DFT results

When Ca4P6O19 (#2) is calculated with r2SCAN, the calculated direct gap E_g^dir is 6.31 eV.
We ran r2SCAN on Sc2RhPd (P4/mmm) and found that its average Bader charge of Sc is 1.59 e, its average Bader charge of Rh is -1.68 e and its average Bader charge of Pd is -1.50 e.
We ran r2SCAN+rVV10 on SrTeBr6 (#12) and found that its Te 5s orbital occupancy per atom is 2.0, its mean energy of the filled tellurium 5s states measured from the valence band edge is -10.78 eV, its Te 5p orbital occupancy per atom is 2.8, its Br 4p orbital occupancy per atom is 5.5 and its mean energy of the filled bromine 4p states measured from the valence band edge is -1.40 eV.
We ran r2SCAN on CsLa3F10 (#225) and found that its formation energy per atom is -4.27 eV atom⁻¹.